compound, space group, system, method, result
cobalt vanadium oxide (CoVO4), No. 12, "(001) slab, 11.8 Å film", r2SCAN, EA 5.6 eV
titanium bismuth iron oxide (TiBi2FeO6), No. 146, "neutral vacant O site (Va(O)) (4-fold site), 30-atom cell", r2SCAN0, computed largest Eg near the Fermi energy 2.512 eV; computed highest occupied to lowest unoccupied eigenvalue gap 2.512 eV; M_tot per cell 12 Bohr magnetons; maximum spin magnetic moment on a single atom 3.563 Bohr magnetons
Nb-Cu compound Nb2Cu, No. 140, "(101) slab, 3.8 Å film", r2SCAN, WF 4.2 eV
HfNb2Ga2, P4/mbm, "(100) surface, 7.0 Å film", HSE06, WF 4.0 eV